Computed values

CoNi2Si6 (space group P-3m1), [0001] axis strained uniaxially by +2.4%; PBEsol; average DOS within approximately ±0.2 eV of the Fermi level 0.193 states/eV per atom; uniaxial stress σ (positive in tension) 5.629 GPa
TiSiTe, sheet, on the lattice of ZrSiTe; LDA; average DOS within approximately ±0.2 eV of the Fermi level 0.408 states/eV per atom
B4NPSb2 (space group R3m); r2SCAN; average DOS within approximately ±0.2 eV of the Fermi level 0.105 states/eV per atom
Hf4PtMg (space group C2/m); PBE; average DOS within approximately ±0.2 eV of the Fermi level 0.658 states/eV per atom
ZrNb7 (space group P2/m), -2.25% biaxial strain in the (100) plane; PBE; average DOS within approximately ±0.2 eV of the Fermi level 1.445 states/eV per atom
Mo2AlN3 (space group P-3m1), 1.5 GPa; rSCAN; average DOS within approximately ±0.2 eV of the Fermi level 0.377 states/eV per atom
MgY4ScOs2 (space group R-3m), 3 GPa; PBE; average DOS within approximately ±0.2 eV of the Fermi level 0.810 states/eV per atom
ordered PtS0.5Te0.5, 2D sheet, uniaxial strain εxx = -1%, x ∥ shortest lattice vector; WC; average DOS within approximately ±0.2 eV of the Fermi level 0.555 states/eV per atom